Simulation summary

Pd4Ni2Ge3 (Amm2), (001) biaxial strain, ε = -2% by DFT-r2SCAN => density of electronic states g(E) within roughly 0.2 eV on either side of the Fermi level 0.298 states/eV per atom
SbPS (P4/nmm), cell parameters taken from SbPSe by LDA (VWN) => density of electronic states g(E) within roughly 0.2 eV on either side of the Fermi level 0.389 states/eV per atom